DFT results

Q: What does r2SCAN+rVV10 give for an F atom (in F5W; bonded to W; 1.9 Å above the adsorbate-free surface's top heavy atom; one of 2 alike) of the adsorbed product of the step WF6 → WF5* + F* on clean m-HfO2(-111) (adsorbed at a surface density of 0.76 × 10¹⁴ per cm²) (remark: the product may have lower forms)?
A: The d(F–W) is 1.86 Å.

Task: estimate the PBEsol on HSE06 geometries result for Pd on Si's site in β-Si3N4 (P63/m) (charge -3, spin 1/2, about C1 symmetry, nucleus: N with 2 Si at 1.63 to 1.65 Å and 1 Pd at 2.01 Å, 2.01 Å from the atom with the most spin).
Answer: a_iso(¹⁴N) 7.25 MHz, axial part b of the ¹⁴N hyperfine interaction (A∥ = a_iso + 2b) 2.50 MHz, ¹⁴N nuclear quadrupole coupling constant -1.57 MHz and Voronoi spin population of the atom 0.055 electrons

Task: estimate the DFT-r2SCAN result for PtCoO2 (platinum cobalt oxide) (#166) (delafossite structure, in shear on (0001) along [01-10], other stresses relaxed).
Answer: E_strain at shear strain γ = 21% 127.7 meV per atom, E_strain at shear strain γ = 24.5% 177.1 meV per atom, E_strain at shear strain γ = 28% 235.6 meV per atom, E_strain at shear strain γ = 31.5% 303.4 meV per atom, E_strain at shear strain γ = 35% 379.6 meV per atom and E_strain at shear strain γ = 36.8% 419.3 meV per atom

Task: estimate the DFT-r2SCAN result for In on Si's site with added H near the SiO2/Si(001) interface, model 3 (depth in Si = 3.4 Å, relative to interface 1) (remark: one site in one model; not checked against measurements).
Answer: E_bind (EF at Si VBM, relative to interstitial H at 8.3 Å depth in Si, positive = bound) 1.18 eV, energy gained on trapping H from an interstitial site 8.3 Å deep in the Si with EF at Si midgap 1.18 eV and E_bind w.r.t. interstitial H lying 8.3 Å into the Si (εF = E_CBM of Si, positive if exothermic) 0.74 eV

Q: What does HSE06 on r2SCAN geometries give for an O atom (bonded to 3 In; 3.56 Å from the defect) at an O vacancy holding one H (charge -1; as H on metal; the missing O was bonded to 3 In and 1 Ga; nearest metals Ga at 1.6 Å, In at 1.8 Å, In at 2.3 Å, In at 2.7 Å and In at 3.4 Å) in amorphous multicomponent oxide with In, Ga and Zn cations in a mole ratio of 3:1:1 (remark: such values missed their lab check; a learned potential made the glass; metals trap two of the electrons, and in HSE06 such forms are almost never as stable as charge +1)?
A: The nuclear quadrupole coupling constant C_Q of ¹⁷O is 5.02 MHz.

Q: What does r2SCAN ΔSCF on r2SCAN+rVV10 geometries give for a C atom (in C4H10In; bonded to 2 H, C and In; one of 2 alike) of the adsorbed product of the step O-H* + InEt3 → O-InEt2* + C2H6 on hydroxylated wz-ZnO(0001) (5.6 μ-OH nm⁻²) (adsorbed at a surface density of 0.92 × 10¹⁴ per cm²) (remark: its lab check passed, but had no case like this; the slab has an unscreened polarization field; the slab's own field lowers the top's lines by roughly 0.2 eV against the substrate's; the product may have lower forms)?
A: The C 1s core-level binding energy (CLBE, from the surface's pre-adsorption vacuum level, aligned to one measured peak) is 287.24 eV.

Task: estimate the HSE06 on r2SCAN geometries result for an O atom (neighbours Ga at 1.87 Å (which has 4 O), In at 2.15 Å (4 O), In at 2.21 Å (6 O), In at 2.54 Å (6 O); 3.45 Å from the defect) at an O vacancy holding one H (charge 0; as H on metal; the missing O was bonded to 1 In, 1 Ga and 2 Zn; nearest metals Ga at 1.8 Å, Zn at 1.9 Å, Zn at 2.2 Å, In at 2.4 Å and Zn at 3.4 Å) in amorphous InGaZnO4 cooled from the melt at 270 K/ps (remark: a learned potential made the glass; it may ionize in a larger cell; this form is never the stable one in HSE06).
Answer: s-like net spin within the atom's PAW radius 0.008 electrons and atomic p spin population (PAW sphere) 0.039 electrons

Q: What does HSE06 ΔSCF on r2SCAN+rVV10 geometries give for a surface Al atom (bonded to 3 N and F; 1.8 Å below the adsorbate-free surface's top heavy atom; one of 2 alike) beside intact adsorbed HBr on AlN(0001), with three F for every four top Al atoms (coverage 1.00 per nm²) (remark: its lab check passed, but had no case like this; the slab has an unscreened polarization field; the slab's own field lowers the top's lines by roughly 0.55 eV against the substrate's; its calibration, in a metal, may not carry over; at best metastable, as a reacted form is lower; a bond of the surface opens)?
A: The Al 2p3/2 core-level binding energy (CLBE, from the surface's pre-adsorption vacuum level, aligned to one measured peak) is 80.99 eV.

Q: What does harmonic transition-state theory on RPBE//rev-vdW-DF2 give for the reaction Cu(P(CH3)3)(acac)* → Cu(acac)* + P(CH3)3* on Al-terminated θ-CuAl2(001) precovered with 2.7 CH3CH(CH2)CH3 per nm² (1.83 nm² cell, acac: acetylacetonate) (remark: the surface itself rearranges; a bond is so stretched that an adsorbate may be little more than its pieces; the layer rearranges into a higher form than its reference, and a lower one may exist; an adsorbed state may be short-lived; it may split as it lands; the saddle has no imaginary mode on a rigid slab; the search may have missed a lower arrangement of the layer; may be too fast, as any rise to the separated fragments isn't counted; further bonds break past the saddle)?
A: The log10(kf/s⁻¹) at 200 °C is 0.4, the log10(kf/s⁻¹) at 300 °C is 2.5 and the log10(kf/s⁻¹) at 400 °C is 3.9.

Task: estimate the RPBE on r2SCAN geometries result for vanadium substituting for Ni in Ni2Si (nickel silicide) (#62) (energetically preferred site among the inequivalent ones) (remark: not checked against measurements).
Answer: solution energy of V relative to bulk V and bulk Ni 0.57 eV

Q: What does rev-vdW-DF2 give for subsurface P interstitial at the Si-terminated ZrSi2(021) surface (b > a > c, P at 1.6 atoms nm⁻², most stable shallow subsurface site (≤ 2.58 Å)) (remark: this method missed its lab check on pure metals; a whole plane shifted sideways, so it may depend on the slab's size; metastable, as a structure with a displaced host atom lies over 1 eV lower)?
A: The phosphorus absorption energy (gas reference: PH3 minus 3/2 H2, negative for exothermic uptake) is 2.14 eV and the ΔE relative to on-surface P is 3.62 eV.

Q: What does ωB97X-D3(BJ) give for the abstraction Ta(CH3)3Cl2(g) + O(g) → Ta(CH2)(CH3)2Cl2(g) + OH(g)?
A: The 298 K reaction entropy at 1 bar is 39.3 J/(mol K) and the ΣZPE(products) − ΣZPE(reactants) is -12.5 kJ mol⁻¹.

Task: estimate the DFT-PBEsol result for the band of the antisymmetric Hf-O stretch of O bonded to Hf and Zr (mixed with the Zr-O stretch of O bonded to Hf and Zr; antisymmetric Zr-O stretch of O bonded to Hf and three Zr; 2 modes per cell) at the reacting site after the step O-H* + O-HfCl3* → (O)2HfCl2* + HCl (earlier: HfCl4 binds at O-H and loses Cl as HCl) on hydroxylated monoclinic ZrO2(-111) (bridging OH density 4.5 nm⁻²) (1.3 nm² supercell) (remark: not checked against measurements; the product may have lower forms; less sure, as it couples to atoms that were held).
Answer: IR intensity per cell with the field normal to the surface 4.8 km/mol

Task: estimate the DFT-r2SCAN result for F-43m BAs with [Si_B] = 1.1×10²¹ cm⁻³ (3.12% of B sites) (periodically repeated neutral dopants, lattice constants fixed at the undoped r2SCAN values, no SOC) (remark: the same calculation in HSE06 missed its lab check).
Answer: EF − EV 1.590 eV, optical effective mass of electrons m*_opt 0.379 m_e and unscreened plasma frequency 2.04 eV

Q: What does optB88-vdW//rev-vdW-DF2 give for Zn(C2H5)2/Ru(0001) with 2.5 acac nm⁻² preadsorbed (1.59 nm² cell, acac: acetylacetonate) (remark: the same calculation in rev-vdW-DF2 missed its lab check on clean surfaces; an adsorbed state may be short-lived; only a state on top of the layer, and a chemisorbed one may have been missed)?
A: The adsorbate binding energy (negative = attractive) is -0.79 eV.

Q: What does HSE06-D3(BJ)//r2SCAN+rVV10 give for the ligand transfer F* + SiCl2(CH3)2 → Cl* + SiFCl(CH3)2, which hands Cl to a top Al atom (originally bonded to 2 O and 2 F) on fluorine-passivated α-Al2O3(0001) with 10.2 fluorine atoms per nm² (surface unit cell of 1.37 nm²) (remark: not checked against measurements; the starting site has a lower form)?
A: The energy of the most stable bound configuration located relative to reactants at infinite separation is -1.23 eV and the ΔEr from the lowest-energy bound state found to the separated products is 0.94 eV.